Calculated properties

Crystal, Theory, Remark, "E_a (forward, from the last local minimum before the TS) [eV]", E_TS − E(local minimum just after the TS) [eV]
reaction MoO(OH)Cl2* → MoO2Cl2* + H* on tetragonal MoSi2(110), non-spin-polarized r²SCAN+rVV10//rev-vdW-DF2, the same calculation in rev-vdW-DF2 missed its lab check; these minima needn't be the lowest, 0.980, 0.426
elementary step CH3CH(CH3)CH(CH3)CH3* → CH3CH(CH3)C(CH3)CH3* + H* on the RuAl(110) surface, non-spin-polarized r²SCAN+rVV10//rev-vdW-DF2, the same calculation in rev-vdW-DF2 missed its lab check; these minima needn't be the lowest, 0.965, 0.555
CFO(ads) → CF(ads) + O(ads) on the Pt(111) surface, non-spin-polarized r²SCAN+rVV10//rev-vdW-DF2, the same calculation in rev-vdW-DF2 missed its lab check; these minima needn't be the lowest, 2.177, 1.119
reaction Al(N(CH3)2)2* → Al(N(CH3)2)* + N(CH3)2* on η2-CuAl(001), non-spin-polarized r²SCAN+rVV10//rev-vdW-DF2, the same calculation in rev-vdW-DF2 missed its lab check; these minima needn't be the lowest, 1.430, 0.098
reaction Si2Cl6* → SiCl2SiCl3* + Cl* on C54-TiSi2(131), non-spin-polarized r²SCAN+rVV10//rev-vdW-DF2, the same calculation in rev-vdW-DF2 missed its lab check; these minima needn't be the lowest, 0.146, 1.421
the reaction cyclo[CH(SiI)CHCHCHCH]* → cyclo[CH(Si)CHCHCHCH]* + I* on ScSi(010), non-spin-polarized r²SCAN+rVV10//rev-vdW-DF2, the same calculation in rev-vdW-DF2 missed its lab check; these minima needn't be the lowest, 0.022, 1.901
the reaction Co(CH2CHCH2)* → Co* + CH2CHCH2* on CoSi2(110), non-spin-polarized r²SCAN+rVV10//rev-vdW-DF2, the same calculation in rev-vdW-DF2 missed its lab check; these minima needn't be the lowest, 0.467, 0.884